r2SCAN+rVV10, harmonic predicts that In5As3S3 [Pmm2] has an ω_min at cell-doubling q-points (r2SCAN, negative if imaginary) of 9 1/cm, a r2SCAN wavenumber of the highest optical mode at Γ excluding the non-analytical term of 361 1/cm, a lowest Γ-point optical phonon frequency (r2SCAN, negative if imaginary) of 32 1/cm, a ⟨ωph⟩ (r2SCAN) of 165 1/cm, a phonon zero-point energy computed with the r2SCAN functional of 30.8 meV atom⁻¹ and a first phonon bandgap edge ratio f_upper/f_lower from vdW-corrected r2SCAN (1 when no gap exists) of 1.13.